First-principles data

[r2SCAN meta-GGA] Ta2TiC2 (110) surface in C2/c, film thickness 17.7 Å: surface energy = 3.47 J/m²
[TM] PbSe2 (110) surface in Pa-3, film thickness 7.6 Å (remark: doubtful: it includes the strain energy of another functional's geometry): surface energy = 0.35 J/m²
[DFT (PBEsol)] Ni2La2GeSi (11-20) surface in P-6m2, film thickness 6.1 Å: density of states within about 0.2 eV of the Fermi level = 1.144 states/eV per atom
[PET-MAD-S 1.6 (machine-learned potential)] Y7Ga3N2 in P2/m, Hg substituting for Ga (12-fold site), 1 in 6: substitution energy = 0.22 eV